r²SCAN gives the Be–Be complex (Be_Ga–Beᵢ) in gallium nitride (in the q = +1 charge state) a Bader partial charge q on one gallium atom lying 3.2 Å from the defect center of 1.59 e, a Bader partial charge q on one gallium atom lying 3.5 Å from the defect center of 1.61 e, a Ga Bader charge averaged over 2 atoms located 3.6 Å from the center of the defect of 1.62 e, a Bader partial charge q on one nitrogen atom lying 3.9 Å from the defect center of -1.61 e and a Bader partial charge q on one gallium atom lying 4.7 Å from the defect center of 1.62 e.

r²SCAN predicts that the N–vacancy complex (N_P–V_P) in gallium phosphide (charge -1, atom: Ga with 1 N at 2.08 Å, 2 P at 2.44 to 2.60 Å and 1 Ga at 2.84 Å, 2.1 Å from the defect) has a ground-state partial charge on gallium from Bader analysis of 0.69 e and a Ga Bader charge variation ΔQ with respect to the perfect lattice of -0.11 e.